DFT results

[HSE06] α-quartz SiO2 (space group P3221), Ir on Si's site, charge 0, spin 3/2, about C1 symmetry, nucleus: O with 1 Si at 1.61 Å and 1 Ir at 1.84 Å, part of the defect, 1.84 Å from the atom with the most spin: ¹⁷O isotropic hyperfine coupling constant = -6.18 MHz, A_dip(¹⁷O) (A∥ = A_iso + 2A_dip) = 7.16 MHz, ¹⁷O nuclear quadrupole coupling e²Qq/h = -4.97 MHz, nuclear quadrupole coupling asymmetry η = 0.50, Voronoi atomic spin population ρ = 0.260 electrons, N_s↑ − N_s↓ in the atom's PAW sphere = 0.004 electrons